We ran r2SCAN meta-GGA on Cl at a vacancy of Nb near Nb on Al's site in AlNb3 (Pm-3n) (remark: the lattice has imaginary phonons in one or more functionals; may depend on the cell's size) and found that its distance of the Cl defect from the nearest ideal Nb lattice position is 0.83 Å.